Computed values

| formula | symmetry | functional | result |
|---|---|---|---|
| cubic HgLaScCd | F-43m | PBEsol | C<sub>44</sub> 24.88 GPa; VRH Poisson's ratio 0.385; polycrystalline longitudinal sound velocity 3.228 km s⁻¹; isotropic aggregate V<sub>S</sub> 1.395 km s⁻¹; elastic Debye temperature θ<sub>D</sub> 160.2 K |
| tetragonal Al<sub>7</sub>NP<sub>6</sub> | I-4m2 | PET-OMAD-S (machine-learned potential) | C<sub>44</sub> 58.96 GPa; VRH Poisson's ratio 0.287; Vickers hardness predicted by an empirical model 6.863 GPa; polycrystalline longitudinal sound velocity 7.838 km s⁻¹; isotropic aggregate V<sub>S</sub> 4.283 km s⁻¹; elastic Debye temperature θ<sub>D</sub> 536.6 K |
| ZnWF6 | P312 | LDA | C<sub>44</sub> 45.06 GPa; VRH Poisson's ratio 0.345; polycrystalline longitudinal sound velocity 4.132 km s⁻¹; isotropic aggregate V<sub>S</sub> 2.009 km s⁻¹; elastic Debye temperature θ<sub>D</sub> 296.6 K |
| rhombohedral MgHg<sub>3</sub>SeTe<sub>3</sub> | R3m | PBEsol | C<sub>44</sub> 11.65 GPa; VRH Poisson's ratio 0.352; polycrystalline longitudinal sound velocity 2.934 km s⁻¹; isotropic aggregate V<sub>S</sub> 1.401 km s⁻¹; elastic Debye temperature θ<sub>D</sub> 147.1 K |